First-principles data

NEVPT2 run on zinkosite (ZnSO4) finished: Ni(II) ³T2 crystal-field band energy = 0.80 eV, ³T1(F) crystal-field transition energy of divalent nickel = 1.45 eV, energy of the ³T_1(³P) absorption band of Ni²⁺ = 3.12 eV
NEVPT2 run on MgCr2O7 (magnesium chromium oxide) (R-3m) finished: Ni(II) ³T2 crystal-field band energy = 1.15 eV, ³T1(F) crystal-field transition energy of divalent nickel = 1.94 eV, energy of the ³T_1(³P) absorption band of Ni²⁺ = 3.54 eV